1. InGaZnO$_4$ in a low-density amorphous state at 4.75 g/cm³, O atom (bonded to 1 In, 1 Ga and 1 Zn; 3.60 Å from the defect) at an O vacancy holding two H (charge 0; as two H on metals; the missing O was bonded to 2 In and 1 Ga; nearest metals Ga at 1.7 Å, In at 2.0 Å, In at 2.4 Å, Ga at 3.3 Å and Zn at 3.8 Å): r²SCAN (remark: such values missed their lab check; a learned potential made the glass) ¹⁷O C_Q 3.83 MHz, electric field gradient asymmetry parameter 0.17